Calculated properties

1. SiC: 4H-SiC with 4 C added and 1 Si removed, in charge state −2, structure 28525c: PBEsol energy from the start 0.00 eV